Computed values

r2SCAN run on YAg8Ga4 [I4/mmm] finished: width of hyperbolic range = 0.00 eV, mean interband ε2 from 800 to 2500 nm = 49
r2SCAN run on Ba4AgIn [P4/mmm] finished: width of hyperbolic range = 0.00 eV, mean interband ε2 from 800 to 2500 nm = 25
r2SCAN run on FeRh6Cu [P4/mmm] finished: width of hyperbolic range = 0.00 eV, mean interband ε2 from 800 to 2500 nm = 81
r2SCAN run on CuIr3Sr2Sb4 [P-4m2, no. 115] finished: width of hyperbolic range = 0.00 eV, mean interband ε2 from 800 to 2500 nm = 30
r2SCAN run on InAu3Ca4 [Pmm2, no. 25] finished: width of hyperbolic range = 0.00 eV, mean interband ε2 from 800 to 2500 nm = 33
r2SCAN run on ordered Mg0.5Zn0.5Au2Al [R-3m, no. 166] finished: width of hyperbolic range = 0.00 eV, mean interband ε2 from 800 to 2500 nm = 28
r2SCAN run on AlAgMg14 [P4/mmm, no. 123] finished: width of hyperbolic range = 0.00 eV, mean interband ε2 from 800 to 2500 nm = 60
r2SCAN run on PtIr2Rh6 [C2/m, no. 12] finished: width of hyperbolic range = 0.00 eV, mean interband ε2 from 800 to 2500 nm = 72
r2SCAN run on ordered MgIn0.25Ga0.75 [P4/mmm, no. 123] finished: width of hyperbolic range = 0.00 eV, mean interband ε2 from 800 to 2500 nm = 18
r2SCAN run on CuPdBaSi [R3m, no. 160] finished: width of hyperbolic range = 0.48 eV, mean interband ε2 from 800 to 2500 nm = 16
r2SCAN run on LaAuGa [P-6m2] finished: width of hyperbolic range = 0.00 eV, mean interband ε2 from 800 to 2500 nm = 36
r2SCAN run on Zn9AgRh2 [P4/mmm, no. 123] finished: width of hyperbolic range = 0.00 eV, mean interband ε2 from 800 to 2500 nm = 46